Simulation summary

formula  symmetry  case  method  density of states within about 0.2 eV of the Fermi level [states/eV per atom]
Ta<sub>4</sub>C<sub>2</sub>SbAs  P-6m2  (11-20) slab, 8.3 Å film  DFT (PBEsol)  0.606